Calculated properties

At the r2SCAN+rVV10 level, rhombohedral MgGa2Se2S2 (space group R-3m, no. 166) shows an rms vibrational amplitude of magnesium in the c direction at 298 K of 0.121 Å, a root-mean-square displacement of magnesium perpendicular to the c axis at 298 K of 0.108 Å, an rms vibrational amplitude of gallium in the c direction at 298 K of 0.103 Å, a root-mean-square displacement of gallium perpendicular to the c axis at 298 K of 0.098 Å, an rms vibrational amplitude of selenium in the c direction at 298 K of 0.103 Å and a root-mean-square displacement of selenium perpendicular to the c axis at 298 K of 0.092 Å. According to r2SCAN+rVV10, hexagonal CsGdS2 (space group P63/mmc, no. 194) has an rms vibrational amplitude of cesium in the c direction at 298 K of 0.112 Å, a root-mean-square displacement of cesium perpendicular to the c axis at 298 K of 0.126 Å, an rms vibrational amplitude of gadolinium in the c direction at 298 K of 0.095 Å, a root-mean-square displacement of gadolinium perpendicular to the c axis at 298 K of 0.080 Å, an rms vibrational amplitude of sulfur in the c direction at 298 K of 0.095 Å and a root-mean-square displacement of sulfur perpendicular to the c axis at 298 K of 0.091 Å.